{"formula": "vacant O site with 2 of the surrounding O atoms replaced by 2 N near the SiO₂/InGaZnO₄ interface (both amorphous, model 2)", "case": "in the amorphous InGaZnO₄, 1.2 Å away from interface 1", "xc": "DFT-HSE06", "remark": "one site in one model; this method missed its lab check", "isotropic HFCC (14N) of the atom with the largest spin population, charge state +3 [MHz]": 32.2}